DFT results

GGA-PBE run on 2H-Si0.5Ge0.5 finished: ΔE_f = 0.05 eV per atom
PET-MAD-S 1.6 (machine-learned potential) run on Y2ScBN4 [P2/m] finished: ΔE_f = -0.97 eV per atom
MACE-MPA-0 (machine-learned potential) run on BaSrTi2O6 [P4mm] finished: ΔE_f = -3.26 eV per atom
PBE+D3(BJ) run on monoclinic ZrSnS2Se2 [#6] finished: ΔE_f = -0.91 eV per atom